Calculations on Y3MnAl3Ge2 [P-62m] with MS2 yield an energy of formation of -0.69 eV per atom. Calculations on MoVSe4 [Pmma, No. 51] with r2SCAN+rVV10 yield a density of states within about 0.4 eV of the Fermi level of 0.383 states/eV per atom, a spin polarisation near the Fermi level of -25.43 % and a largest spin moment on one atom of 0.983 μB. Calculations on the Sc2SbSe (1 0 0) surface [Pnma, No. 62] (16.9 Å thick film) with optPBE-vdW yield a density of states within about 0.2 eV of the Fermi level of 0.590 states/eV per atom. Calculations on the point defect Va_Ba^0 in barium stannate [R-3, No. 148] (simulation box of 40 atoms) with MS2 yield a calculated widest gap near the Fermi level of 2.655 eV and a calculated gap between filled and empty levels of 0.029 eV. In the lab, BaSnO3 (cubic) shows a band gap of 2.95 eV (single crystal, indirect, undoped, optical absorption).